Calculated properties

## AlN(10-10) with full OH coverage of the surface Al sites and full H coverage of the surface N sites (one per site), reaction O-H* + SiH3(NiPr2) → O-SiH3* + HNiPr2 (first ligand exchange), 0.93 nm² supercell
HSE06-D3(BJ)//r²SCAN+rVV10 results
remark: not checked against measurements
adsorption energy of the reactant before it reacts (negative values mean binding): -0.70 eV
reaction energy after desorption of the gaseous product, relative to the separated reactants: -0.84 eV
reaction energy ΔE, separated reactants → adsorbed products (before desorption): -1.50 eV
desorption energy of the gas-phase product: 0.66 eV